Simulation summary

We ran r2SCAN+rVV10 on an I atom (bonded to C, and to Ti of the surface) of intact adsorbed EtI on bare (100) face of TiN (coverage 0.86 per nm²) and found that its internuclear distance of the iodine-carbon bond is 2.18 Å, its length of the I-Ti bond to the substrate is 3.07 Å and its vertical offset Δz from the highest non-H atom of the pre-adsorption surface is 3.0 Å.